Computed values

| Crystal | Space group | Case | Theory | Remark | Result |
|---|---|---|---|---|---|
| Sn3Ge2S5Se5 | P1 | P on the S site (site 2 of 5), 1 in every 10 substituted | LDA | doubtful | total magnetization of the cell 0.500 μ_B; maximum local spin moment 0.205 μ_B |
| Ga2Al3As3Sb2 | Imm2 | neutral Al vacancy (next to 4 Sb), 30-atom cell, from the pure elements | GGA-PBEsol | - | formation energy 1.87 eV |
| La6AlTe2 (10-10) | P-62m | 22.4 Å thick film | PET-MAD-S 1.6 (machine-learned potential) | - | surface formation energy 0.52 J/m^2 |
| Zr4RuAlC2 | P-6m2 | (11-20) surface, 8.1 Å film | HSE06 | - | DOS near EF (about ±0.2 eV) 0.444 states/eV per atom |
| Fe2Co2Pt | R3m | neutral Pt-on-Fe antisite (next to 6 Co and 6 Fe), 35-atom cell, from the pure elements | GGA-PBEsol | - | formation energy -0.65 eV |
| SrAs (100) | Immm | 6.9 Å thick film | r²SCAN | - | electron affinity (EA) 2.89 eV |
| BaPd2Sb2 | P4/nmm | As on the Sb site (4-fold site), 1 in every 12 substituted | mBEEF | - | DOS near EF (about ±0.4 eV) 0.501 states/eV per atom |
| ordered Sn0.2Ge0.8 | I4_1/a | - | r²SCAN | - | DOS near EF (about ±0.4 eV) 0.028 states/eV per atom |